[r²SCAN] rhombohedral ThNF [R-3m, no. 166], (10-10) face, 4.6 Å film: ionization potential = 3.7 eV
[HSE06] MgCdZn3Te5 (magnesium cadmium zinc telluride), thin film exposing the (010) face, about 9 Å thick (on the ordered crystal's own axes), with Se for the outermost Te: ionization potential = 6.0 eV
[PET-OMat-S (machine-learned potential)] triclinic intermetallic MnAl10Au2 [P1, no. 1], close pair: interaction energy of the pair (negative for attraction) = 0.070 eV
[PBEsol] monoclinic K2SrZn2S4 (potassium strontium zinc sulfide) [C2/m, no. 12], S-site O (O_S) (3-fold site), 1 in 24: substitution energy = -0.6 eV
[PBEsol] rock-salt ScP, P-site S (S_P), 1 in 27: substitution energy = -1.5 eV
[PBEsol] trigonal intermetallic Co4Pd [P-3m1, no. 164]: elastic constant C13 = 133.8 GPa, elastic constant C33 = 409.4 GPa, elastic constant C44 = 85.78 GPa, largest spin moment on one atom = 1.780 μB, Poisson's ratio (Hill average) = 0.302, longitudinal speed of sound in a polycrystal = 6.100 km/s
[PBEsol] orthorhombic ordered Ta0.5Nb0.5Mo [Cmm2, no. 35], (010) face, 6.9 Å film: density of states within about 0.2 eV of the Fermi level = 1.005 states/eV per atom
[PET-MAD-S 1.6 (machine-learned potential)] ScZr2Zn6 [P6/mmm]: bulk modulus = 88 GPa
[vdW-DF3-opt1] hexagonal intermetallic Y3CuAl5 [P-62m, no. 189], (10-10) face, 6.0 Å film: work function = 3.5 eV
[r²SCAN] tetragonal MnGaGe (manganese gallium germanide) [P4/nmm, no. 129]: density of states within about 0.4 eV of the Fermi level = 0.403 states/eV per atom, spin polarisation near the Fermi level = 25.42 %, largest spin moment on one atom = 2.551 μB [expt.: ordered moment 1.66 μB (Cu2Sb type, for Mn, M(I) site)]
[optPBE-vdW] tetragonal intermetallic BaCaPt [P4/nmm, no. 129], (100) face, 7.1 Å film: work function = 2.8 eV
[LDA+U] cubic ZnCo2O4 (zinc cobalt oxide) [Fd-3m, no. 227], neutral Zn monovacancy (V_Zn), 28-atom cell (remark: doubtful: the run may have ended in a false, metastable or unconverged electronic or spin state): net spin moment of the cell = 6 μB, largest spin moment on one atom = 1.566 μB